DFT results

Task: estimate the PBE result for V_Al^{0} (site 2 of 5) in ordered W0.5Mo0.5Al5 [P312] (36-atom cell, from the pure elements).
Answer: formation energy 1.9 eV

Q: What does LDA give for a neutral Se vacancy (next to 2 Pb and 4 Sn) in SnPbSe2 [P4/mmm] (32-atom cell, from the pure elements) (remark: doubtful: it includes the strain energy of another functional's geometry)?
A: The formation energy is 2.4 eV.

Q: What does MACE-MPA-0 (machine-learned potential) give for a neutral Hf vacancy in HfZrCN [R3m] (28-atom cell, from the pure elements)?
A: The formation energy is 5.4 eV.

Task: estimate the r2SCAN result for V_C^{0} in Si3C [P-4m2] (32-atom cell, Si-rich) (remark: doubtful: it includes the strain energy of another functional's geometry).
Answer: formation energy 2.6 eV

Q: What does PW91 give for V_Ca^{0} (6-fold site) in LiCa4GaAs4 [Cm] (30-atom cell, from the pure elements) (remark: doubtful: it includes the strain energy of another functional's geometry)?
A: The formation energy is 4.3 eV.

Q: What does r2SCAN+rVV10 give for V_Fe^{0} (12-fold site) in Mo3Fe3N [Fd-3m] (28-atom cell, from the pure elements) (remark: not the ground state; doubtful: it includes the strain energy of another functional's geometry)?
A: The formation energy is 1.1 eV.

Task: estimate the r2SCAN result for Hf_Ta^{0} in HfTaCr4N6 [P3m1] (48-atom cell, from the pure elements) (remark: not the ground state; doubtful: it includes the strain energy of another functional's geometry).
Answer: formation energy -0.8 eV

Q: What does PBEsol give for a neutral S vacancy (site 2 of 2) in PbAl2S4 [Cccm] (28-atom cell, from the pure elements)?
A: The formation energy is 3.3 eV.

Task: estimate the PET-OMat-S (machine-learned potential) result for V_Ga^{0} in CuAu-type In0.5Ga0.5As (32-atom cell, from the pure elements).
Answer: formation energy 2.9 eV

Q: What does BLYP give for V_Ir^{0} in A15 Nb3Ir (32-atom cell, Nb-rich) (remark: doubtful: it includes the strain energy of another functional's geometry)?
A: The formation energy is 2.7 eV.

Q: What does r2SCAN give for a neutral Sn-on-Ag antisite (site 1 of 3) in Ag3Cu3Sn2 [Pm] (32-atom cell, from the pure elements)?
A: The formation energy is 1.0 eV.

Task: estimate the MS2 result for a neutral Li vacancy in LiIO3 [P63] (30-atom cell, from the pure elements) (remark: doubtful: it includes the strain energy of another functional's geometry).
Answer: formation energy 5.2 eV